r2SCAN run on YCu2 (P6/mmm, #191) finished: calculated bandgap energy = 0.0 eV [lab value: YCu2 (Imma): band gap = 0 eV (a metal, no gap)]
r2SCAN+rVV10 run on PdTeO3 (C2/m, #12) finished: volume = 15 A^3/atom
r2SCAN run on AlAsO4 (Cmmm, #65) finished: largest principal effective mass of holes = 1.84 m_0, splitting between the top two valence bands at the VBM = 0.77 eV, smallest direct gap between the first and second conduction bands near the band edge = 3.55 eV, minimum splitting between the top two valence bands near the VBM = 0.72 eV
r2SCAN+rVV10, for the best-conducting or the mean polarisation run on Tl2Te2Br (I4/mmm, #139) finished: energy of the lowest-lying plasmon mode for the most conducting or the mean polarization = 2.54 eV
r2SCAN run on Li4SiS4 (Pnma, #62) finished: E_form = -1.3 eV atom⁻¹
r2SCAN+D4 run on CuSc(CN2)2 (R-3m, #166) (remark: without LO-TO splitting) finished: top zone-centre optical mode = 2333 cm⁻¹
r2SCAN+rVV10 run on ordered Sn0.5Ge0.5Te (R3m, #160) finished: m*_DOS,e = 0.79 m_0, electron effective mass in the lightest direction = 0.13 m_0, m*e along the heaviest axis = 0.30 m_0, vertical energy gap from the conduction band edge to the next band up = 0.21 eV, valence-band DOS effective mass = 0.54 m_0, effective hole mass mh* along the direction of smallest mass = 0.14 m_0
r2SCAN run on NaSbO2 (C2/m) finished: E_form = -1.5 eV atom⁻¹
HSE06 run on LaCd2SbO6 (R3) finished: calculated minimum direct energy gap = 3.29 eV
r2SCAN+rVV10 run on CuTa2Se5 (Cmcm, #63) finished: current spin polarisation (positive for majority spin) = 0.0 %, √⟨v_F²⟩ = 3.46 10⁵ m/s, smallest unscreened plasma frequency for any polarisation direction = 0.50 eV, product of bulk resistivity and electron mean free path = 30.5 10⁻¹⁶ Ω m², resistivity–mean free path product along the most favorable axis = 13.2 10⁻¹⁶ Ω m², resistivity × electron MFP, worst axis = 451.4 10⁻¹⁶ Ω m²
r2SCAN+rVV10 run on Ca3PdO4 (C2/m) finished: E_form = -2.6 eV atom⁻¹
r2SCAN run on LiCaAuSb (F-43m, #216) finished: crystal density = 7.02 g/cm3, energy relative to competing phases = 307 meV atom⁻¹, density of states at the Fermi level = 0.54 per eV per atom